reactant-side complex (gas-phase ligand exchange, ScHBr$_{2}$ + BH$_{3}$ → ScH$_{2}$Br + BH$_{2}$Br), singlet by ωB97X-D3(BJ) → H-B Mayer bond order (additional bond between the two reactants) 0.67, total Hirshfeld charge on the first reactant's atoms 0.18 e